Computed values

| compound | space group | case | functional | remark | result |
|---|---|---|---|---|---|
| AlNb₃ | Pm3̄n, no. 223 | freestanding (110) thin film (t = 1.01 nm), 11-atomic-layer slab, Nb-terminated on both sides, unrelaxed spacing of 0.92 Å to the subsurface Al layer | PBEsol on rescaled r2SCAN geometries | functionals differ widely on its moments | DOS at EF 1.45 states/(eV atom) |
| HfAl₃ | I4/mmm, no. 139 | freestanding (112) thin film (t = 1.17 nm), D0₂₂ structure, 5 atomic layers | RPBE on rescaled r2SCAN geometries | - | DOS at EF 0.423 states/(eV atom) |
| Al | Fm3̄m, no. 225 | random substitution of aluminum by germanium, defect-to-lattice-site ratio 5.8:100 | r2SCAN on PBEsol geometries | - | DOS at EF 0.38 states/(eV atom) |
| Ni | Fm3̄m, no. 225 | freestanding (100) thin film (t = 2.94 nm), 17-layer slab | DFT (PBEsol) | - | DOS at EF 1.69 states/(eV atom) |
| TiSi | Pnma, no. 62 | freestanding (100) thin film (t = 2.93 nm), 36-atomic-layer slab, Ti-terminated on both sides, unrelaxed spacing of 0.86 Å to the subsurface Si layer | RPBE on rescaled r2SCAN geometries | - | DOS at EF 0.363 states/(eV atom) |
| AlNi | Pm3̄m, no. 221 | random substitution of aluminum by indium, c = 6.1/100 per lattice site, or 12% relative to Al sites only | r2SCAN on PBEsol geometries | - | DOS at EF 0.39 states/(eV atom) |
| W | Im-3m | randomly placed V atoms on W sites, 6.0 per 100 lattice sites | r2SCAN on PBEsol geometries | - | DOS at EF 0.39 states/(eV atom) |
| Cu | Fm3̄m, no. 225 | freestanding (100) thin film (t = 1.07 nm), 6-atomic-layer slab, ordered N adsorption on the top side at a coverage of 7.8 × 10¹⁴ atoms/cm² | RPBE on rescaled r2SCAN geometries | - | DOS at EF per conductor atom 0.300 states/(eV atom) |
| PtAl2 | Fm-3m | free-standing 2.92 nm thick (110) film, 14 atomic layers | PBEsol on rescaled r2SCAN geometries | - | DOS at EF 0.397 states/(eV atom) |
| NiSi | Pnma, no. 62 | random substitution of silicon by aluminum, c = 6.2/100 per lattice site, or 12% relative to Si sites only | LDA on PBEsol geometries | - | DOS at EF 0.23 states/(eV atom) |
| Ru | P63/mmc | randomly placed I atoms on Ru sites, 6.2 per 100 lattice sites | DFT (PBEsol) | - | DOS at EF 0.88 states/(eV atom) |
| amorphous solid Ru₃₆Si₅₄N₁₀ | - | prepared by the melt-quenching technique | LDA on PBEsol geometries | a learned potential made the glass | DOS at EF 0.27 states/(eV atom) |
| CoSi | P2₁3, no. 198 | C atoms randomly occupying interstitial sites, concentration of 3.1 per 100 lattice sites, magnetic moments initialized parallel | DFT (PBEsol) | the interstitials may not be on their most stable site | DOS at EF 0.28 states/(eV atom) |
| CoSi₂ | Fm3̄m, no. 225 | random substitution of cobalt by zinc, c = 5.8/100 per lattice site, or 17% relative to Co sites only | LDA on PBEsol geometries | - | DOS at EF 0.22 states/(eV atom) |
| AlOs | Pm3̄m, no. 221 | free-standing [111] nanowire (d = 0.45 nm), 6 atoms per unit cell, composition Al₃Os₃ | RPBE on rescaled r2SCAN geometries | - | DOS at EF 0.736 states/(eV atom) |
| Co | P6₃/mmc, no. 194 | freestanding (0001) thin film (t = 1.19 nm), 6-atomic-layer slab, ordered Cl adsorption on the top side at a coverage of 9.6 × 10¹⁴ atoms/cm² | DFT (PBEsol) | - | DOS at EF per conductor atom 0.898 states/(eV atom) |
| WC | P6̄m2, no. 187 | freestanding (0001) thin film (t = 0.71 nm), 5 atomic layers, W-terminated on both sides, ordered H adlayer of 6.8 atoms/nm² on the top surface | r2SCAN meta-GGA | - | DOS at EF per conductor atom 0.414 states/(eV atom) |
| HfSi₂ | Cmcm, no. 63 | freestanding (010) thin film (t = 1.7 nm), 11-atomic-layer slab, Si-terminated on both sides, unrelaxed spacing of 2.10 Å to the subsurface Hf layer | RPBE on rescaled r2SCAN geometries | - | DOS at EF 0.386 states/(eV atom) |
| TiN | Fm3̄m, no. 225 | freestanding (100) thin film (t = 1.06 nm), 5-atomic-layer slab, ordered N adsorption on the top side at a coverage of 5.6 × 10¹⁴ atoms/cm² | r2SCAN meta-GGA | the adsorbed layer is unstable against desorbing as molecules | DOS at EF per conductor atom 0.375 states/(eV atom) |
| Al₃Os₂ | I4/mmm, no. 139 | free-standing [100] nanowire (d = 1.06 nm), 20 atoms per unit cell, composition Al₁₂Os₈ | PBEsol on rescaled r2SCAN geometries | functionals differ widely on its moments | DOS at EF 0.656 states/(eV atom) |